Simulation summary

At the DFT-PBEsol level, Ti$_4$AuZnC$_2$ [P$\bar{6}$m2, #187] shows a volume of 13.4 Å³ per atom.